Simulation summary

Task: estimate the r²SCAN+D3(BJ)-ATM result for neutral V_Sc in Cu2Sc2Sr3O5Se2 (I4/mmm, no. 139) (calculated in a cell of 28 atoms) (remark: doubtful: the moment doesn't fit the electron count, so bands are partly filled on this k-mesh).
Answer: net spin magnetic moment per cell 0.867 Bohr magnetons and highest spin moment of any atom 0.377 Bohr magnetons